At the LAK with a full core hole on r²SCAN geometries level, an O atom (of a hydroxyl; neighbours Ga at 1.88 Å (which has 4 O), Zn at 2.15 Å (5 O), In at 2.32 Å (6 O); H at 1.023 Å; 1.02 Å from the defect) at interstitial H (charge +1; as a hydroxyl; nearest metals In at 2.5 Å, Ga at 2.6 Å, Zn at 2.6 Å, In at 2.6 Å and In at 2.7 Å) in amorphous mixed oxide of indium, gallium and zinc in the atomic proportions 3:1:1 (1 eV broadening, energy scale calibrated to ZnO's measured peak) (remark: such values missed their lab check; a learned potential made the glass) shows an O K-edge absorption onset at a cross section of 0.25 Mb of 533.75 eV, a centroid energy of the O K-edge absorption spectrum between 528 and 548 eV of 539.98 eV, an oxygen K-edge absorption peak energy (1st of 2 peaks) of 535.9 eV and an O K-edge absorption peak energy (2nd of 2 peaks) of 539.5 eV.